Simulation summary

We ran r²SCAN on ZrGe2 [Fddd] and found that its bulk resistivity times mean free path along the axis where the product is largest is 15.8 ×10⁻¹⁶ Ω m².

When BaZn6Ga12 [R-3m] is calculated with r²SCAN, the ⟨V_Bader⟩(Ba) is 27.2 Å^3, the ⟨V_Bader⟩(Zn) is 16.8 Å^3 and the ⟨V_Bader⟩(Ga) is 19.4 Å^3.

When CoMn3(PO4)4 [Pm] is calculated with r²SCAN+U, the elastic constant C11 is 117 GPa, the elastic constant C12 is -4.8 GPa, the elastic constant C13 is 46.2 GPa, the elastic constant C22 is 158 GPa, the elastic constant C23 is -4.5 GPa and the elastic constant C33 is 143 GPa.

We ran r²SCAN on SrLa4 [I4/mmm] (remark: metallic, and in good metals electrons carry most of the heat) and found that its B/G ratio is 1.56, its longitudinal sound velocity is 2.73 km s⁻¹, its transverse sound velocity is 1.60 km s⁻¹, its mean acoustic wave velocity is 1.78 km s⁻¹, its Debye temp. is 152 K and its glass limit of κ_lat is 0.27 W/(m·K).

We ran r²SCAN on Sc2Ni3Si2 [Pbam] and found that its ⟨V_Bader⟩(Sc) is 10.5 Å^3, its ⟨V_Bader⟩(Ni) is 15.6 Å^3 and its ⟨V_Bader⟩(Si) is 14.9 Å^3.

When NaPuCl6 [Fm-3m] is calculated with HSE06, the calculated Eg^dir is 2.03 eV.

When La3MgGaSe7 [P63] is calculated with r²SCAN+rVV10, the hull distance is 0.0 meV/atom, the cohesive energy of the solid is 4.93 eV per atom and the volumetric mass density is 5.71 g/cm^3.

We ran r²SCAN on Na3InV2O8 [C2/m] and found that its b-axis electron effective mass is 1.8 m₀, its CB effective mass me* at 5° from the a* direction is 4.7 m₀ and its me* at 5° from c is 16 m₀.

When ZrPdPtZn [F-43m] is calculated with r²SCAN, the unscreened free-electron (Drude) plasma energy is 5.08 eV, the lowest plasmon frequency is 13.10 eV, the plasmonic FOM (−Re ε/Im ε) at 633 nm is 0.25, the solar absorptance αs (opaque) is 39 %, the T_vis of a 10 nm film is 46 % and the average interband ε₂ between 800 and 2500 nm is 49.

We ran r²SCAN shifted to the HSE06 gap on BaLaIO6 [P312] and found that its long-wavelength refractive index is 1.79, its optical dielectric constant is 3.21, its 589 nm refractive index is 1.82, its zero-frequency electronic birefringence Δn(0) is 0.077, its birefringence value (Δn) at λ = 589 nm is 0.082 and its Abbe's number is 40.

When Ti10RhSb5 [I422] is calculated with r²SCAN, the 5p-projected electron count per Sb site in the occupied bands is 3.8 and the occupied Sb 5p band center relative to the Fermi level is -3.90 eV.

We ran r²SCAN+U on LiCr2SbO6 [R3] and found that its E_form is -2.11 eV per atom.

We ran r²SCAN on LaNi3PtB [P6/mmm] and found that its optical reflectivity R at 450 nm is 55 %, its optical reflectivity R at 550 nm is 57 %, its optical reflectivity R at 633 nm is 57 % and its optical reflectivity R at 650 nm is 55 %.

We ran r²SCAN on Ag4Ga2Al3 [P3m1] and found that its 3p-projected electron count per Al site in the occupied bands is 2.2 and its occupied Al 3p band center relative to the Fermi level is -4.32 eV.

When BaCu3Se3 [Pm-3n] is calculated with r²SCAN, the Se quadrupolar asymmetry parameter ηQ is 0.00.

We ran r²SCAN on LaNi2Cu4 [I4/mmm] and found that its unscreened free-electron (Drude) plasma energy is 4.02 eV, its minimum unscreened ħω_p over polarizations is 3.26 eV, its lowest plasmon frequency is 11.63 eV, its plasmonic FOM (−Re ε/Im ε) at 633 nm is 0.13, its solar absorptance αs (opaque) is 39 % and its T_vis of a 10 nm film is 27 %.

We ran r²SCAN on Rb2NaSnOF5 [I4mm] and found that its volume per atom is 16.3 Å³/atom.

We ran r²SCAN on Ru2VGa [P4/mmm] and found that its elastic constant C11 is 394 GPa, its elastic constant C12 is 188 GPa, its elastic constant C13 is 174 GPa, its elastic constant C33 is 407 GPa, its elastic constant C44 is 117 GPa and its elastic constant C66 is 139 GPa.

We ran r²SCAN+rVV10 on Rb2AuAs [Cmcm] and found that its splitting of the top two valence bands is 0.67 eV.

When Cs2LiTlCl6 [Fm-3m] is calculated with r²SCAN+rVV10, the hull distance is 0.0 meV/atom, the cohesive energy of the solid is 3.16 eV per atom, the volumetric mass density is 4.16 g/cm^3 and the E_form (SOC) is -1.814 eV per atom.

We ran r²SCAN on Hf3Ni7Si4 [C2/m] and found that its average interband ε₂ between 800 and 2500 nm is 38.

When Ta5Fe [C2/m] is calculated with r²SCAN, the DOS at the Fermi level (SOC included) is 0.84 per eV per atom and the E_coh (SOC) is 7.02 eV per atom.

We ran r²SCAN on PrAlO3 [R-3c] and found that its magnitude of CQ(O) is 1.30 MHz and its highest O NQR frequency is 0.377 MHz.

When Ca2SnS [R-3m] is calculated with r²SCAN+rVV10, the DOS at the Fermi level (SOC included) is 0.17 per eV per atom.

When NaTlReF6 [P-31c] is calculated with r²SCAN shifted to the HSE06 gap, the direct optical absorption onset E_onset at 1 μm⁻¹ is 4.16 eV, the calculated onset energy in excess of the band gap Eg is 0.02 eV, the direct optical absorption onset E_onset at 10 μm⁻¹ is 6.62 eV, the absorption coefficient at 589 nm from direct transitions is 0.00 per μm and the ideal PCE at 0.5 μm absorber thickness (direct transitions only) is 0.0 %.

When D022 HfAl3 is calculated with r²SCAN, the DOS at the Fermi level (SOC included) is 0.29 per eV per atom and the E_coh (SOC) is 4.63 eV per atom.

We ran r²SCAN on Ti3ZnN [P6_3/mmc] and found that its Ti-site Vzz is -5.10 ×10²¹ V/m², its Ti quadrupolar asymmetry parameter ηQ is 0.69, its magnitude of CQ(Ti) is 30.5 MHz, its highest Ti NQR frequency is 6.20 MHz, its Zn-site Vzz is 0.00 ×10²¹ V/m² and its N-site Vzz is -1.66 ×10²¹ V/m².

When CaGa2Al6 [P4/mmm] is calculated with r²SCAN, the L* value is 88, the CIE a* is 0.00, the CIE 1976 b* coordinate is -3 and the CIE 1976 a,b chroma is 3.

When C9H18N2O4 [P2_1] is calculated with r²SCAN+rVV10, the nearest-neighbour H–O distance is 1.00 Å, the nearest-neighbour H–N distance is 1.02 Å, the nearest-neighbour C–H distance is 1.09 Å and the nearest-neighbour C–O distance is 1.23 Å.

We ran r²SCAN on Y4Au9Al13 [P-6m2] and found that its wavelength of the reflectance dip is 530 nm and its R at the reflectance dip is 48 %.

We ran r²SCAN on BaPt2SbAs [P2_1/m] and found that its ε2 at 0.5 eV excluding the intraband (Drude) term is 45, its ε2 at 0.75 eV excluding the intraband (Drude) term is 27, its ε2 at 1 eV excluding the intraband (Drude) term is 23, its ε2 at 1.25 eV excluding the intraband (Drude) term is 24, its ε2 at 1.5 eV excluding the intraband (Drude) term is 19 and its ε2 at 2 eV excluding the intraband (Drude) term is 11.

When Na2ZnGe2Se6 [I4/mcm] is calculated with r²SCAN+rVV10, the ⟨V_Bader⟩(Na) is 10.8 Å^3, the ⟨V_Bader⟩(Zn) is 14.3 Å^3, the ⟨V_Bader⟩(Ge) is 14.8 Å^3 and the ⟨V_Bader⟩(Se) is 35.4 Å^3.